[DFT-r2SCAN] amorphous InGaZnO4, O atom (bonded to 2 In and 1 Ga; to 2 In and 2 Ga without the defect; 2.08 Å from the defect) at interstitial H (charge -1; as a hydroxyl; nearest metals Ga at 2.5 Å, Ga at 2.7 Å, In at 2.7 Å, Zn at 2.7 Å and Ga at 2.8 Å) (remark: such values missed their lab check; a learned potential made the glass; it may ionize in a larger cell; metals trap two of the electrons, and in HSE06 such forms are almost never as stable as charge +1; includes a lasting rearrangement of the glass): C_Q(¹⁷O) = -4.38 MHz, quadrupolar asymmetry = 0.77
[r²SCAN+rVV10] SiO2 glass of ordinary density modelled by the bond-switching method, reaction Si-O + NH3 → Si-NH2 + H-O of one molecule with one Si-O bond, single typical site: bond length 1.61 Å, Si under attack with 4 O neighbors, departing O with 2 Si neighbors and a bond angle of 132° (remark: the glass is a bond-switching model): zero-point contribution to the precursor-state energy (referenced to the gas-phase molecule and pristine glass) = 0.06 eV